| compound | symmetry | method | cell volume per atom [A^3/atom] |
|---|---|---|---|
| cubic Al4SbP3 | P-43m | PBE | 23 |